Simulation summary

According to DFT-PBEsol, diffusion of the pair of substitutional Cl and a vacancy on Al sites along the Σ5 (310)[001] symmetric tilt grain boundary in CsCl-type NiAl (remark: not checked against measurements; a path might leave an antisite behind; a lower path may exist) has a migration barrier (along [1-30]) of 3.43 eV, a migration barrier in the easiest direction minus the bulk's of -0.52 eV and a migration barrier in the easiest direction minus the bulk's, plus the segregation energy of -2.84 eV. According to RPBE on r2SCAN geometries, Sb migration by the vacancy mechanism in RuSi (Pm-3m) (on Si's site, paired with a vacancy of Si) (remark: not checked against measurements; activation energies built on it missed their lab check) has a migration barrier (in all three dimensions) of 2.53 eV and a top of the highest hop in which the guest moves (above the lowest guest-vacancy pair) of 2.53 eV. According to PBEsol on r2SCAN geometries, sodium diffusing by the vacancy mechanism in MoP (#187) (on Mo's site, paired with a vacancy of Mo) (remark: not checked against measurements; a structure wasn't relaxed in its final electronic state; activation energies built on it missed their lab check) has a migration barrier (within the (001) plane) of 4.04 eV, a upper bound on the migration barrier (in all three dimensions) of 5.64 eV and a top of the highest hop in which the guest moves (above the lowest guest-vacancy pair) of 0.86 eV. According to PBEsol on r2SCAN geometries, bismuth diffusing by the vacancy mechanism in W₂C (#162) (on W's site, paired with a vacancy of W) (remark: not checked against measurements; activation energies built on it missed their lab check) has a migration barrier (within the (001) plane) of 4.44 eV, a upper bound on the migration barrier (in all three dimensions) of 4.97 eV and a top of the highest hop in which the guest moves (above the lowest guest-vacancy pair) of 4.35 eV.